Simulation summary

r²SCAN predicts that rhombohedral Ag$_3$Sc$_3$TiS$_8$ (R-3m) (remark: has imaginary modes) has a softest phonon mode frequency (negative if unstable) of -17 cm⁻¹, a maximum phonon frequency of 367 cm⁻¹ and a highest long-wavelength LO phonon frequency ω$_{LO}$ of 366 cm⁻¹. r2SCAN+rVV10 gives SnGe2Te3 (Immm) (remark: has imaginary modes) a softest phonon mode frequency (negative if unstable) of -94 cm⁻¹.